First-principles data

| Crystal | Symmetry | Case | Method | Remark | Result |
|---|---|---|---|---|---|
| Heusler LiPd2Ge | #225 | aluminum-for-germanium substitution, 12.5% Al doping | AM05 | - | N(E) within ~0.4 eV of EF 0.451 states/eV per atom |
| CoAs | Pnma | - | r²SCAN+rVV10 | - | N(E) within ~0.4 eV of EF 0.430 states/eV per atom; spin polarization near the Fermi level 24.63 %; maximum atom-resolved spin moment 0.375 Bohr magnetons |
| CsCl-type YCu | - | lanthanum-for-yttrium substitution, 12.5% La doping | DFT-r2SCAN | - | N(E) within ~0.4 eV of EF 0.660 states/eV per atom |
| α-aluminum | - | substitutional silicon dopant, 1 out of 27 | revTPSS | - | N(E) within ~0.4 eV of EF 0.426 states/eV per atom |
| NbMoSe4 | P-6m2 | Fe substituting for Mo, 1 in 4 | rev-vdW-DF2 | - | N(E) within ~0.4 eV of EF 0.545 states/eV per atom; spin polarization near the Fermi level 12.90 %; total spin magnetic moment of the cell 1.539 Bohr magnetons; maximum atom-resolved spin moment 1.437 Bohr magnetons |
| As1 Bi1 Ga1 In1 | #25 | tin-for-indium substitution, 12.5% Sn doping | DFT-PBE | - | N(E) within ~0.4 eV of EF 0.157 states/eV per atom |
| C5 Ti1 W1 Zr3 | #160 | - | DFT (LDA) | - | N(E) within ~0.4 eV of EF 0.255 states/eV per atom |
| Hf8 N5 | #115 | neutral oxygen interstitial, 26-site supercell | AM05 | - | N(E) within ~0.4 eV of EF 0.440 states/eV per atom |
| HfTi3Si2Ge2 | Pm | - | DFT-PBE | doubtful: the average over energy may be far from the value at the Fermi level itself, and can even change the other way | N(E) within ~0.4 eV of EF 0.472 states/eV per atom |
| Co9S8 | Fm-3m | Ga substituting for Co (6-fold site), 1 in 18 | DFT-PBEsol | - | N(E) within ~0.4 eV of EF 0.539 states/eV per atom |
| lithium cuprate | #12 | gold-for-copper substitution, 1 out of 5 | DFT (LDA) | doubtful | N(E) within ~0.4 eV of EF 0.385 states/eV per atom |
| 4Hc-tantalum diselenide | - | antimony-for-selenium substitution (site 2 of 4), 1 out of 24 | PBE+D3(BJ) | - | N(E) within ~0.4 eV of EF 0.664 states/eV per atom |
| C3 Ta2 Zr1 | #12 | scandium-for-zirconium substitution, 16.7% Sc doping | WC | - | N(E) within ~0.4 eV of EF 0.281 states/eV per atom |
| Al2 Cd1 Mg1 Sc4 | #166 | - | optB88-vdW | - | N(E) within ~0.4 eV of EF 0.695 states/eV per atom |
| Fe1 Ni1 S2 | - | 2D form | DFT-PBE | - | N(E) within ~0.4 eV of EF 0.793 states/eV per atom; spin polarization near the Fermi level 32.63 %; maximum atom-resolved spin moment 1.074 Bohr magnetons |
| gallium selenide | #194 | (11-20) facet, d_slab = 9.6 Å | DFT-PBEsol | doubtful | N(E) within ~0.4 eV of EF 0.316 states/eV per atom |
| N3 Nb2 Ta1 | #187 | neutral interstitial nitrogen, 24-site supercell | DFT-r2SCAN | doubtful | N(E) within ~0.4 eV of EF 0.192 states/eV per atom |
| GeSi2C2Sn | I-4m2 | neutral Sn vacancy, 30-atom cell | DFT-PBEsol | - | N(E) within ~0.4 eV of EF 0.218 states/eV per atom |
| Ti2InC MAX phase | - | neutral titanium-on-indium antisite defect, 32-site supercell | DFT-PBE | - | N(E) within ~0.4 eV of EF 0.530 states/eV per atom |
| HfZrN2 | P-3m1 | neutral Zr-on-Hf antisite, 32-atom cell | LAK | - | N(E) within ~0.4 eV of EF 0.237 states/eV per atom |
| Co2 Si2 Zr1 | #69 | neutral zirconium monovacancy, -1% biaxial epitaxial strain on (110) (ordered-phase indexing), 25-atom simulation cell | DFT-r2SCAN | - | N(E) within ~0.4 eV of EF 0.482 states/eV per atom |
| Ge2 Si1 Sn1 | #160 | - | AM05 | - | N(E) within ~0.4 eV of EF 0.074 states/eV per atom |
| lutetium nickel borocarbide | #139 | neutral carbon monovacancy, 30-site supercell | DFT-PBE | - | N(E) within ~0.4 eV of EF 0.396 states/eV per atom |
| Au1 Co1 Cu2 Sn4 | #156 | - | DFT-PBE | - | N(E) within ~0.4 eV of EF 0.478 states/eV per atom |